Computed values

formula & symmetry & system & theory & median free path of the heat carriers [nm] & median v$_g$ of heat-carrying phonons [km/s] & median τ$_{ph}$ (heat carriers) [ps] \\
\hline
Ba$_4$Hf$_3$O$_{12}$Ti & Amm2 & at 300 K & r2SCAN meta-GGA & 14 & 2.7 & 6.3 \\